Formula  Symmetry  System  Theory  Remark  Result
TiSe3  P21/m  -  HSE06+D3  -  length of lattice vector a 5.272 Å; b lattice parameter 3.530 Å; lattice parameter c 9.379 Å; calculated density 5.468 g/cm3; average nearest-neighbor distance 2.437 Å; average distance d_avg from Ti to the 8 nearest atoms 2.649 Å
cubic Al1 Mg1 Ni1 Ru1  F-43m, cubic  -  r²SCAN+rVV10  -  formation energy from the elements -0.38 eV/atom
tetragonal Ga1 Ge1 Ir2 Sr2  P4mm, tetragonal  In replacing Ge (In_Ge), site fraction 1/4  r2SCAN meta-GGA  -  energy of substitution 0.81 eV
monoclinic B2 Fe1 O4  C2/c, monoclinic  Cu replacing Fe (Cu_Fe), site fraction 1/4  AK13  not the ground state  net spin magnetisation per cell 13 Bohr magnetons; maximum local spin moment 3.798 Bohr magnetons
triclinic Co5 Cr1  P1, triclinic  -  r2SCAN meta-GGA  doubtful  magnetization M 0.92 μB per atom
rhombohedral Br3 In1 K1  R3, rhombohedral  -  PET-OMAD-S+D3(BJ) (machine-learned potential)  -  formation energy from the elements -1.37 eV/atom
monoclinic Ba3 In2 Pd7  C2/m, monoclinic  Zn replacing In (Zn_In), site fraction 1/6  HSE06 hybrid DFT  doubtful: it includes the strain energy of another functional's geometry  energy of substitution 0.04 eV
tetragonal Al1 Ba1 Cu1 Si2  I-4m2, tetragonal  Sn replacing Si (Sn_Si), site fraction 1/10  DFT (PBEsol)  -  energy of substitution 0.08 eV
rhombohedral Se6 Sn2 Zr1  R-3, rhombohedral  two-dimensional structure, 2 layers thick  rVV10  doubtful: the cells may differ in a second way, such as a distortion that only some of them made, so their differences needn't come from the stated change  calculated minimum direct band gap 0.368 eV
rhombohedral Ag1 Pt2 Sc4 Zn1(11-20) slab  R-3m, rhombohedral  4.7 Å thick layer  AM05  -  E_vac − E_F 2.90 eV
BaMnRuP2  I-4m2  (100) surface, 5.8 Å film  DFT (PBEsol)  -  surface energy γ 1.53 J/m^2
Ba5P4  Cmce  (001) surface, 16.7 Å film  DFT-LDA  doubtful: it includes the strain energy of another functional's geometry  surface energy γ 0.48 J/m^2
trigonal Nd2 O2 S1(10-11) slab  P-3m1, trigonal  9.0 Å thick layer  DFT (PBEsol)  -  conduction band minimum below the vacuum level 1.53 eV
rhombohedral Cu2 Pt3(0001) slab  R-3m, rhombohedral  10.8 Å thick layer  r2SCAN meta-GGA  doubtful  E_vac − E_F 5.74 eV
orthorhombic In1 Pd2(0 1 0) slab  Pnma, orthorhombic  8.4 Å thick layer  HSE06 hybrid DFT  -  electronic DOS in a window of about ±0.2 eV centered on the Fermi energy 0.326 states/eV per atom
orthorhombic C3 N1  Cmmm, orthorhombic  neutral C-on-N antisite defect (C_N), supercell size: 32 atoms, chemical potential limit: C-rich  PET-OMat-S+D3(BJ) (machine-learned potential)  -  formation energy E_f 3.26 eV